optB88-vdW//rev-vdW-DF2 run on H transfer from N2H4* to Me-amd* to form HMe-amd* and NH2NH* on Ru(0001), HMe-amd: N,N'-dimethylacetamidine, Me-amd: N,N'-dimethylacetamidinate (remark: the same calculation in rev-vdW-DF2 missed its lab check) finished: activation energy E_a (reference: reactants adsorbed separately) = 0.57 eV
r²SCAN+rVV10//rev-vdW-DF2 run on reaction Mo(acac)* + O* → Mo* + CH3C(O)2CHC(CH3)O* on Mo(321), acac: acetylacetonate (remark: the same calculation in rev-vdW-DF2 missed its lab check; the barrier may be too low, as DFT didn't follow the whole path) finished: activation energy E_a (reference: reactants adsorbed separately) = 2.99 eV
RPBE//rev-vdW-DF2 run on cyclo[CH2CHCHCHCH2CHCHCH]_ad + O_ad → cyclo[CCHCH2CHCHCHCH2CH]_ad + OH_ad on the (111) surface of Rh finished: activation energy E_a (reference: reactants adsorbed separately) = 1.63 eV